Computed values

r2SCAN on r2SCAN+rVV10 geometries predicts that a surface Ir atom (bonded to 9 Ir, and to C of the adsorbate; 0.1 Å above the adsorbate-free surface's top heavy atom; one of 2 alike) beside reacted InMe3 (split into CH3In (on Ir) and 2 × CH3 (on Ir)) on adsorbate-free Ir(111) (adsorbed at an areal density of 0.98/nm²) (remark: other products may be lower) has a Q_Bader of Ir (ground state) of 0.08 e and a QTAIM charge of Ir in the presence of the core hole, including the hole's charge of -0.10 e.